Within LC-ωPBE-D3(BJ)/SMD//B3LYP-D4, Si–O bond cleavage in Si(OH)3-OSi(OH)3 (a cluster model of SiO2) by OH⁻ in aqueous solution (4 additional explicit water molecules, 1 M etchant, associative mechanism) (remark: this method missed its lab check) is found to have a Gibbs energy of the reactant complex relative to the separated reactants (25 °C) of -32.4 kJ/mol, a Gibbs energy of the first transition state relative to the separated reactants (Si-O forms and 2 H transfers, 25 °C) of 32.5 kJ/mol, a Gibbs energy of the intermediate relative to the separated reactants (adduct, 25 °C) of 7.2 kJ/mol, a Gibbs energy of the second transition state relative to the separated reactants (Si-O breaks, 25 °C) of 27.2 kJ/mol and a Gibbs energy of the product complex relative to the separated reactants (25 °C) of -10.2 kJ/mol.

Within GGA-PBEsol, the (111)[1-10] symmetric tilt grain boundary in θ-CuAl2 (remark: not checked against measurements; a lower structure may exist) is found to have a work of separation of 2.40 J/m².

Within HSE06 on r2SCAN geometries, an O atom (bonded to 3 In and 1 Ga; 3.44 Å from the defect) at an O vacancy (charge 0; the missing O was bonded to 1 In, 1 Ga and 2 Zn; nearest metals Ga at 1.7 Å, In at 1.8 Å, Zn at 1.9 Å, Zn at 2.8 Å and Zn at 2.9 Å) in a-In–Ga–Zn–O with cation ratio In:Ga:Zn = 5:1:6 (remark: such values missed their lab check; a learned potential made the glass; the sign means little, as η is near 1) is found to have a quadrupole coupling C_Q of ¹⁷O of -1.50 MHz.

Within ωB97X-D3(BJ), gaseous GaMe2(nPr) (name: dimethyl(propyl)gallium) is found to have a Hirshfeld charge on the Ga atom of 0.50 e, a Hirshfeld charge on each methyl ligand of -0.17 e and a Hirshfeld charge on the propyl ligand of -0.15 e.

Within a collision-limit estimate on r2SCAN-D4//PBE0-D3(BJ), the gas-phase reaction SeHMe → SeMe + H (remark: not checked against measurements) is found to have a log10 of an upper bound on the high-pressure rate constant in s⁻¹ (200 °C) of -18.2, a log10 of an upper bound on the high-pressure rate constant in s⁻¹ (300 °C) of -12.2 and a log10 of an upper bound on the high-pressure rate constant in s⁻¹ (400 °C) of -8.0.

a shorted capacitor of polar (Pca21) Hf0.5Zr0.5O2 (001) between Ti-ended TiN(111) electrodes (8 cation planes thick, ordered alloy, rock-salt TiN strained to fit the film, abrupt single-domain model, polarization counted from cubic fluorite, with Ti in place of all the outermost cations at its top interface, polarized toward the top interface) was studied in HSE06 band edges on the r2SCAN+rVV10 line-up (remark: this method missed its lab check; sensitive to spin; the film became distorted at an interface), where its electron barrier (interface that the polarization points away from) equals 1.34 eV, its electron barrier (interface that the polarization points toward) equals 1.05 eV, its hole barrier (interface that the polarization points away from) equals 4.43 eV and its hole barrier (interface that the polarization points toward) equals 4.71 eV.

a vacuum-separated ZrO2 (011) slab containing 8 cation planes and constructed from the non-centrosymmetric orthorhombic structure (space group Pca2_1) (polar axis: c, adsorbed H2O: 4 per face, cell area: 38 Å²) was studied in r2SCAN+rVV10 (remark: not checked against measurements), where its polar displacement in the film's middle as a share of the bulk's (along the bulk's direction) equals 66 %, its polar displacement of the cations relative to the anions in the film's middle (in-plane magnitude) equals 0.200 Å and its polar displacement of the cations relative to the anions in the film's middle (toward the positive face) equals 0.071 Å.

ethanethiol on the clean Co(0001) surface (coverage 1.19 × 10¹⁴ cm⁻², molecular state) was studied in rev-vdW-DF2 (remark: the same calculation in r2SCAN+rVV10 missed its lab check; at best metastable, as a reacted form is lower in r2SCAN+rVV10), where its adsorption energy (negative if bound) equals -1.29 eV.